First-principles data

## non-crystalline In–Ga–Zn oxide with [In]:[Ga]:[Zn] = 3:2:1, random O atom, pristine structure
LAK with a full core hole on r2SCAN geometries results
remark: such values missed their lab check; a learned potential made the glass
centroid of the O K-edge X-ray absorption spectrum between 528 and 548 eV, broadened by 1 eV, aligned to the experimental peak of ZnO and averaged over 64 sites: 538.48 eV
centroid energy Ec of the O K-edge X-ray absorption spectrum (integration window 528–548 eV, 1 eV broadening, measured ZnO peak as energy calibrant, smallest value for 64 sites): 537.93 eV
O K-edge absorption centroid (528–548 eV, 1 eV broadening, calibrated to the measured ZnO peak, maximum over 64 sites): 539.01 eV
1σ width of the distribution of O K-edge spectral centroids over 64 absorbing sites: 0.25 eV
mean O K-edge absorption centroid energy of the 16 O atoms bonded to 2 In and 1 Ga (window 528–548 eV, broadening 1 eV, energy scale calibrated to the measured peak of ZnO): 538.32 eV
mean O K-edge absorption centroid energy of the 6 O atoms bonded to 2 In and 2 Ga (window 528–548 eV, broadening 1 eV, energy scale calibrated to the measured peak of ZnO): 538.49 eV